{"formula": "WMo3S8", "sg": "Imm2", "xc": "vdW-DF-cx", "hole mass (harmonic mean over directions) [m_e]": 0.681}
{"formula": "cubic gallium aluminum antimonide (GaAlSb2)", "sg": "F-43m", "xc": "DFT-PBE", "hole mass (harmonic mean over directions) [m_e]": 0.097}
{"formula": "trigonal Ca2AsCl", "sg": "P3m1", "xc": "DFT (LDA)", "remark": "doubtful", "hole mass (harmonic mean over directions) [m_e]": 1.000}
{"formula": "spinel ZnIn2O4", "sg": "Fd-3m", "case": "+1% uniaxial strain along [110]", "xc": "DFT-PBEsol", "remark": "doubtful", "hole mass (harmonic mean over directions) [m_e]": 1.579}
{"formula": "HAlO2", "sg": "Pmn21", "xc": "DFT (r2SCAN)", "remark": "doubtful", "hole mass (harmonic mean over directions) [m_e]": 1.215}
{"formula": "monoclinic Mg3HgS2Se2", "sg": "Cm", "case": "on the lattice of Cd3HgS2Se2", "xc": "DFT-PBE", "remark": "doubtful", "hole mass (harmonic mean over directions) [m_e]": 0.799}
{"formula": "ZrSiO4", "sg": "P21/c", "xc": "DFT (r2SCAN)", "remark": "doubtful", "hole mass (harmonic mean over directions) [m_e]": 2.252}
{"formula": "TiSiO4", "sg": "Cmmm", "xc": "DFT (LDA)", "hole mass (harmonic mean over directions) [m_e]": 1.754, "shear modulus (Hill average) [GPa]": 154.1, "Young's modulus (Hill average) [GPa]": 390.1, "Poisson's ratio (Hill average)": 0.266, "longitudinal speed of sound in a polycrystal [km/s]": 10.56}
{"formula": "orthorhombic LaTaN2O", "sg": "Fmmm", "case": "+1% uniaxial strain along [010]", "xc": "DFT (r2SCAN)", "remark": "doubtful", "hole mass (harmonic mean over directions) [m_e]": 0.321}
{"formula": "Pb4SSeTe2", "sg": "Pmm2", "case": "+1.6% biaxial strain in the (001) plane", "xc": "DFT (r2SCAN)", "hole mass (harmonic mean over directions) [m_e]": 0.139}
{"formula": "trigonal lanthanum yttrium aluminum oxide (La2Y2Al2O9)", "sg": "P3m1", "xc": "DFT (LDA)", "remark": "doubtful", "hole mass (harmonic mean over directions) [m_e]": 8.921}
{"formula": "monoclinic Ba2Sb2O5", "sg": "P21/c", "case": "+2% biaxial strain in the (001) plane", "xc": "DFT (r2SCAN)", "remark": "doubtful", "hole mass (harmonic mean over directions) [m_e]": 1.340}
{"formula": "rhombohedral lanthanum lutetium aluminum oxide (LaLuAl2O6)", "sg": "R32", "xc": "DFT-PBEsol", "hole mass (harmonic mean over directions) [m_e]": 0.931}
{"formula": "ZrVCl6", "sg": "Fm-3m", "xc": "DFT-PBEsol", "remark": "not the ground state", "hole mass (harmonic mean over directions) [m_e]": 2.644, "largest spin moment on one atom [μB]": 2.415}
{"formula": "monoclinic yttrium scandium indium nitride (YSc4InN6)", "sg": "Cm", "case": "-4.5% uniaxial strain along [010], other dimensions held", "xc": "DFT (LDA)", "hole mass (harmonic mean over directions) [m_e]": 0.367}
{"formula": "SnGe3Si2N8", "sg": "Pm", "case": "+1.5% biaxial strain in the (001) plane, other dimensions held", "xc": "DFT (LDA)", "hole mass (harmonic mean over directions) [m_e]": 1.596, "energy relative to the unstrained cell [meV/atom]": 5.780, "mean in-plane stress, positive in tension [GPa]": 5.129}
{"formula": "orthorhombic scandium lead tantalum oxide (ScPb2TaO6)", "sg": "Pmm2", "xc": "DFT (r2SCAN)", "remark": "doubtful", "hole mass (harmonic mean over directions) [m_e]": 0.569}
{"formula": "BiSb3Se3Te3", "case": "sheet, +2.4% biaxial strain in its plane", "xc": "DFT-PBE", "hole mass (harmonic mean over directions) [m_e]": 0.693}
{"formula": "KTlI2", "sg": "P-3m1", "xc": "DFT-PBEsol", "hole mass (harmonic mean over directions) [m_e]": 1.069, "shear modulus (Hill average) [GPa]": 5.80, "Young's modulus (Hill average) [GPa]": 15.43, "elastic constant C11 [GPa]": 18.85, "elastic constant C12 [GPa]": 12.70}
{"formula": "cubic titanium oxide (TiO2)", "sg": "Fd-3m", "case": "+2.4% biaxial strain in the (001) plane, other dimensions held", "xc": "GFN1-xTB (tight binding)", "remark": "doubtful", "hole mass (harmonic mean over directions) [m_e]": 2.403, "observed": "unstrained TiO2 (anatase, I41/amd): hole mass 0.8 m_e (298 K)"}
{"formula": "hexagonal Mg4PI5", "sg": "P-62m", "xc": "WC", "hole mass (harmonic mean over directions) [m_e]": 0.882}
{"formula": "rutile GeO2", "sg": "P42/mnm", "case": "+1.6% uniaxial strain along [100]", "xc": "GLLB-SC", "hole mass (harmonic mean over directions) [m_e]": 1.371}
{"formula": "trigonal magnesium cadmium zinc telluride (MgCdZnTe3)", "sg": "P3m1", "xc": "PBE+D3(BJ)", "hole mass (harmonic mean over directions) [m_e]": 0.232}
{"formula": "tetragonal lutetium tantalum oxide (LuTaO4)", "sg": "P-4m2", "xc": "DFT-PBEsol", "hole mass (harmonic mean over directions) [m_e]": 1.408}
{"formula": "monoclinic scandium indium nitride (Sc5InN6)", "sg": "P2/m", "xc": "DFT-PBE", "hole mass (harmonic mean over directions) [m_e]": 0.443, "shear modulus (Hill average) [GPa]": 134.9, "Young's modulus (Hill average) [GPa]": 328.0}
{"formula": "monoclinic SiO2", "sg": "C2/c", "case": "-0.75% uniaxial strain along [100]", "xc": "DFT (r2SCAN)", "remark": "doubtful", "hole mass (harmonic mean over directions) [m_e]": 2.947}
{"formula": "rhombohedral sodium lithium niobium oxide (NaLiNb2O6)", "sg": "R32", "xc": "DFT-PBEsol", "hole mass (harmonic mean over directions) [m_e]": 2.261}
{"formula": "LaYO3", "sg": "C2/m", "xc": "DFT (r2SCAN)", "hole mass (harmonic mean over directions) [m_e]": 1.983}
{"formula": "monoclinic ZrTiN2O", "sg": "Cm", "case": "at 10 GPa", "xc": "DFT-PBEsol", "hole mass (harmonic mean over directions) [m_e]": 0.844}
{"formula": "orthorhombic AlB7N8", "sg": "Cmm2", "case": "-1% uniaxial strain along [001]", "xc": "PBE+D3(BJ)", "hole mass (harmonic mean over directions) [m_e]": 1.803, "energy relative to the unstrained cell [meV/atom]": 2.100, "uniaxial stress, positive in tension [GPa]": -6.931}
{"formula": "trigonal ZrSnS3Se", "sg": "P3m1", "case": "-1.5% uniaxial strain along [1-100]", "xc": "PBE+D3(BJ)", "remark": "doubtful: the gap is so narrow that the bands may be inverted", "hole mass (harmonic mean over directions) [m_e]": 0.292}
{"formula": "tetragonal barium lead zirconium oxide (BaPbZr2O6)", "sg": "P4/mmm", "case": "+0.5% biaxial strain in the (001) plane", "xc": "LAK", "remark": "doubtful", "hole mass (harmonic mean over directions) [m_e]": 1.593}